First-principles data

| Crystal | System | Theory | Remark | Isotropic N-14 hyperfine coupling constant of the atom with the largest spin density, charge state +1 [MHz] |
|---|---|---|---|---|
| O vacancy with added NH near the interface of amorphous SiO2 on amorphous InGaZnO4 | 6.4 Å into the amorphous InGaZnO4 from interface 1 | hybrid DFT (HSE06) | one site in one model; this method missed its lab check | 33.8 |